DFT results

According to r²SCAN, LaZnPO in P4/nmm has an effective mass of electrons of 0.26 m₀.